First-principles data

r2SCAN+D3(BJ) predicts that BiSb3S4F4 [Pm] has a mean distance from Bi to its 6 nearest neighbours of 2.598 Å and a mean distance from Sb to its 6 nearest neighbours of 2.575 Å.
r²SCAN predicts that AgBiO3 [C2/m] has a mean distance from Bi to its 6 nearest neighbours of 2.136 Å.
r²SCAN gives La6As2SbBi3 [C2/m] a mean distance from Bi to its 6 nearest neighbours of 3.308 Å.
r2SCAN+D3(BJ) predicts that Bi3SbTe4S2 [Pm] has a mean distance from Bi to its 6 nearest neighbours of 3.008 Å and a mean distance from Sb to its 6 nearest neighbours of 2.977 Å.